Crystal  Space group  Functional  Incompressibility [GPa]
Nb$_5$AlSb$_3$  P6$_3$/mcm, no. 193  r2SCAN meta-GGA  157
Cu$_{13}$Ta$_3$Nb$_9$O$_{36}$  P1, no. 1  r2SCAN meta-GGA  68
Ir$_6$BeZnGa$_4$  P4mm, no. 99  r2SCAN meta-GGA  250
Ti$_6$Ga$_2$Ge$_4$C$_3$  C2/c, no. 15  r2SCAN meta-GGA  139
Re$_8$Al$_9$Ge$_7$  P4mm, no. 99  r2SCAN meta-GGA  206
Ti$_5$Al$_3$Bi  I4/mmm, no. 139  r2SCAN meta-GGA  106
Y$_{12}$O$_{12}$(CN$_2$)$_4$TeSe  P2$_1$/m, no. 11  r2SCAN meta-GGA  123
Cu4TiS4  P-43m  r2SCAN+rVV10  87